DFT results

Within r²SCAN, a Cl atom occupying a N lattice site (Cl_N) (site 1 of 5) in trigonal TaW3MoN5 (P3m1) (on 1 of 20 sublattice sites) is found to have a substitution energy of 5.29 eV.
A Si atom occupying an Al lattice site (Si_Al) in monoclinic ScInAlN3 (P2/m) (on 1 of 4 sublattice sites) was studied in optB88-vdW (remark: doubtful: it includes the strain energy of another functional's geometry), where its substitution energy equals 1.95 eV.
Within MS-B86bl, Br substituting for Te (3-fold site) in Sn2Te3 (R-3m) (1 in 21) (remark: doubtful: it includes the strain energy of another functional's geometry) is found to have a substitution energy of -0.44 eV.
An Y atom occupying a Ti lattice site (Y_Ti) in rhombohedral Ti3Ni4 (R-3) (on 1 of 12 sublattice sites) was studied in PET-OMat-S (machine-learned potential), where its substitution energy equals 0.56 eV.
An Al atom occupying a Zn lattice site (Al_Zn) in cubic CaMgYZn (F-43m) (on 1 of 8 sublattice sites) was studied in AM05 (remark: doubtful: it includes the strain energy of another functional's geometry), where its substitution energy equals -0.48 eV.
Within rev-vdW-DF2, a Pb atom occupying a Sn lattice site (Pb_Sn) in tetragonal NbMoSn4 (I4/mcm) (on 1 of 16 sublattice sites) (remark: doubtful: it includes the strain energy of another functional's geometry) is found to have a substitution energy of 0.58 eV.
Pd substituting for Mn in MnAl6 (Cmcm) (1 in 6) was studied in TPSS (remark: doubtful: it includes the strain energy of another functional's geometry), where its substitution energy equals -0.40 eV.
Within PBEsol, a Hf atom occupying a Mn lattice site (Hf_Mn) (next to 4 Co and 4 Mn) in cubic Mn2CoAl (F-43m) (on 1 of 16 sublattice sites) (remark: doubtful) is found to have a substitution energy of 0.25 eV.
Within HSE06, a Pb atom occupying an In lattice site (Pb_In) (site 2 of 2) in monoclinic In2Al5As5Sb2 (Cm) (on 1 of 6 sublattice sites) (remark: doubtful: it includes the strain energy of another functional's geometry) is found to have a substitution energy of 1.60 eV.
A Ru atom occupying a Si lattice site (Ru_Si) in ilmenite-type magnesium metasilicate (on 1 of 14 sublattice sites) was studied in r²SCAN, where its substitution energy equals 6.29 eV.
Within r²SCAN, Cl substituting for Te (next to 1 Cd, 1 Pb and 4 Sn) in Pb2CdSnTe4 (P4mm) (1 in 16) is found to have a substitution energy of -0.51 eV.
Te substituting for Se (site 3 of 4) in TaMo3S4Se4 (P1) (1 in 8) was studied in r2SCAN+rVV10, where its substitution energy equals 0.70 eV.